Simulation summary

- Sn₂Ge₅Se₇ (C2/m, no. 12): PET-OMAD-S (machine-learned potential) formation energy -0.29 eV per atom
- Ni₇Co₂Mn₃ (P2/m, no. 10): MACE-MPA-0 (machine-learned potential) shear modulus (Hill average) 99.61 GPa, Young's modulus (Hill average) 253.6 GPa, Poisson's ratio (Hill average) 0.273, longitudinal speed of sound in a polycrystal 6.163 km/s, transverse speed of sound in a polycrystal 3.445 km/s, elastic Debye temperature 506.8 K
- TiSnBa₂O₆ (Fm3̄m, no. 225): vdW-DF-C09 calculated band gap 2.66 eV
- Al₁₀MoNb (R3̄, no. 148): DFT-PBEsol density of states within about 0.4 eV of the Fermi level 0.222 states/eV per atom
- 1T-nickel ditelluride (P3̄m1, no. 164): r2SCAN+rVV10 (remark: doubtful: it includes the strain energy of another functional's geometry) formation energy -0.24 eV per atom; vs expt.: formation enthalpy -21 kcal/mol (298 K)
- K2AgVSe4 (Fddd): AM05 calculated band gap 0.98 eV
- TiWO₄ (P2₁/c, no. 14): MACE-MPA-0 (machine-learned potential) volume 11.5 Å³ per atom
- tantalum(IV) sulfide, two-dimensional crystal, ε_biax = +1.5% in plane: DFT-PBE density of states within about 0.2 eV of the Fermi level 0.757 states/eV per atom, energy relative to the unstrained cell 7.254 meV/atom, mean in-plane stress, positive in tension 2.285 N/m
- palladium diarsenide (I4/mmm, no. 139), (001) biaxial strain, ε = +1.2%: PBE+D3(BJ) density of states within about 0.2 eV of the Fermi level 0.408 states/eV per atom, mean Fermi velocity 7.978 10⁵ m/s, energy relative to the unstrained cell 2.015 meV/atom, mean in-plane stress, positive in tension 1.558 GPa
- Zr₅C₂N₃ (R3̄m, no. 166), (0001) biaxial strain, ε = -1.5%: DFT-PBE strain normal to the (0001) plane 0.951 %
- ZnNi₃N (Pm3̄m, no. 221): DFT-PBE lowest optical phonon at the zone centre (negative if imaginary) 143.1 cm⁻¹
- NbMoIr3Co3 (Pm): DFT-r2SCAN (remark: doubtful: it includes the strain energy of another functional's geometry) formation energy -0.26 eV per atom
- HfSiO4 (Ima2): HSE06@PBE calculated band gap 6.08 eV; vs expt.: HfSiO4 (amorphous): band gap 6.0 eV
- double perovskite RuLa₂LiO₆, (010) biaxial strain, ε = -1.5%: DFT-PBE magnetic moment 0.30 μB per atom
- Nb₄AsP₃ (P1, no. 1): DFT (LDA) volume 15.8 Å³ per atom
- MoWS₄ (P6̄m2, no. 187), external pressure of 4.5 GPa: rev-vdW-DF2 lattice constant a 3.133 Å, lattice constant c 11.79 Å, density 6.758 g/cm³, mean distance to the nearest neighbour 2.400 Å, mean distance from the S site to its 3 nearest neighbours 2.400 Å
- NiCo₂Ir (P3m1, no. 156): DFT-PBE formation energy 0.06 eV per atom
- GaInSc₂N₄ (Cmmm, no. 65): r2SCAN+rVV10 bulk modulus 205 GPa
- B2 CoFe: DFT-PBE density of states within about 0.2 eV of the Fermi level 0.719 states/eV per atom, mean Fermi velocity 3.431 10⁵ m/s, spin polarisation near the Fermi level -61.62 %, largest spin moment on one atom 2.769 μB; vs expt.: ordered moment 3 μB (CuZn type, for Fe, ordered state)
- Li2ClBr (P3m1): optB88-vdW formation energy -1.96 eV per atom
- Sn₂SiC (Cm, no. 8), at the lattice parameters of Ge₂SiC: DFT-PBEsol (remark: doubtful) density of states within about 0.2 eV of the Fermi level 0.316 states/eV per atom
- WTi (Cmmm, no. 65), (010) biaxial strain, ε = -0.8%: EAM (force field) lowest optical phonon at the zone centre (negative if imaginary) 97.73 cm⁻¹
- GaInP₂ (P3m1, no. 156): r2SCAN+rVV10 formation energy -0.38 eV per atom
- InAgCl₄ (C2/m, no. 12), +1.5% biaxial strain parallel to (100), zero out-of-plane strain: DFT-HSE06 calculated band gap 2.65 eV
- cubic perovskite rubidium tin iodide: DFT-PBEsol shear modulus (Hill average) 7.75 GPa, Young's modulus (Hill average) 20.30 GPa, elastic constant C11 44.58 GPa, elastic constant C12 4.47 GPa, elastic constant C44 3.58 GPa, Poisson's ratio (Hill average) 0.310
- Ir₄Ta₂TiZrSi₄ (Pm, no. 6), (001) biaxial strain, ε = -3%: DFT-PBE lattice constant a 6.229 Å, lattice constant b 3.753 Å, lattice constant c 7.528 Å, density 13.04 g/cm³, mean distance to the nearest neighbour 2.486 Å, shortest distance from Ti to its first shell of neighbours 2.627 Å
- GaInSb₂ (P3m1, no. 156): r2SCAN+D4 formation energy -0.18 eV per atom
- CuPt₂Co (R3m, no. 160): PET-OMat-S (machine-learned potential) elastic constant C44 59.69 GPa, Poisson's ratio (Hill average) 0.322, longitudinal speed of sound in a polycrystal 4.463 km/s, transverse speed of sound in a polycrystal 2.289 km/s, elastic Debye temperature 318.2 K
- cassiterite (stannic oxide), (001) biaxial strain, ε = +1.6%: GW (G0W0 from LDA) calculated band gap 2.51 eV; vs expt.: SnO2 (P42/mnm): band gap 3.7 eV (n-type)
- rock-salt scandium mononitride (Fm3̄m, no. 225): MACE-MPA-0 (machine-learned potential) shear modulus (Hill average) 164.3 GPa, Young's modulus (Hill average) 383.8 GPa, elastic constant C11 387.7 GPa, elastic constant C12 94.81 GPa, elastic constant C44 177.5 GPa, Poisson's ratio (Hill average) 0.168
- Ga3V3N8 (Pm), -1.5% uniaxial strain along [001]: PET-OMat-S (machine-learned potential) volume 12.8 Å³ per atom
- PbHfGeSiO₈ (P1̄, no. 2): DFT-r2SCAN volume 10.8 Å³ per atom